First-principles data

compound & system & functional & shortest bond from adsorbate O to surface Ti [angstrom] \\
\hline
2,2,6,6-tetramethyl-3,5-heptanedione (enol) adsorbed on bare TiN(100) & coverage 0.56 per nm², intact & vdW-DF2 & 2.00 \\